Crystal & System & Functional & Shortest W–W bond length [Å] & Longest W-W bond distance [Å] & Bond length between surface W and adsorbate C [Å] & Bond length between surface W and adsorbate O [Å] \\
\hline
bare W(110) & surface W atom (bonded to 10 W, and to C and O of the adsorbate; 0.1 Å above the adsorbate-free surface's top heavy atom) beside intact adsorbed acetone, coverage 0.88 per nm² & r2SCAN+rVV10 & 2.71 & 3.21 & 2.17 & 2.34 \\